DFT results

DFT-HSE06 gives the (100) surface plane of titanium ruthenium cobalt silicide (Ti2RuCoSi2) in Pmn21, #31 (7.6 Å thin film) (remark: doubtful: it includes the strain energy of another functional's geometry) an E_surf of 2.7 J/m2.
DFT-HSE06 predicts that the (11-20) surface plane of lithium vanadium selenide (LiVSe2) in R3m, #160 (16.8 Å thin film) has an E_surf of 0.6 J/m2.
DFT-r2SCAN predicts that the (010) surface plane of intermetallic Mg2NiGa3 in Cmcm, #63 (4.2 Å thin film) has an E_surf of 1.2 J/m2.
DFT-HSE06 predicts that the (100) surface plane of ytterbium ruthenium germanide (YbRu2Ge2) in I4/mmm, #139 (8.4 Å thin film) (remark: doubtful: it includes the strain energy of another functional's geometry) has an E_surf of 1.9 J/m2.
r²SCAN+D4 gives the (110) surface plane of intermetallic La5Cu4Zn in P4/mmm, #123 (10.2 Å thin film) (remark: doubtful: it includes the strain energy of another functional's geometry) an E_surf of 0.9 J/m2.
DFT-HSE06 gives the (110) surface of CaLaCuGa in F-43m (5.1 Å film) (remark: doubtful: it includes the strain energy of another functional's geometry) an E_surf of 0.8 J/m2.
vdW-DF-cx gives the (11-20) surface plane of intermetallic Ru3Ir in P-6m2, #187 (4.0 Å thin film) (remark: doubtful: it includes the strain energy of another functional's geometry) an E_surf of 4.0 J/m2.
DFT (LDA) predicts that the (101) surface plane of zirconium niobium nitride (ZrNb2N) in P4/nmm, #129 (9.4 Å thin film) (remark: doubtful: it includes the strain energy of another functional's geometry) has an E_surf of 2.9 J/m2.
EAM (force field) predicts that the (100) surface plane of intermetallic TiAl6 in C2/m, #12 (4.7 Å thin film) has an E_surf of 1.0 J/m2.
DFT-PBEsol gives the (100) surface plane of calcium cobalt phosphide (CaCo2P2) in I4/mmm, #139 (5.7 Å thin film) an E_surf of 1.6 J/m2.
HISS gives the (001) surface plane of MnSi2 (manganese disilicide) in I4/mmm, #139 (14.6 Å thin film) (remark: doubtful: it includes the strain energy of another functional's geometry) an E_surf of 1.4 J/m2.
MACE-MPA-0 (machine-learned potential) predicts that the (010) surface plane of PtSTe in P21/m, #11 (13.6 Å thin film) has an E_surf of 0.8 J/m2.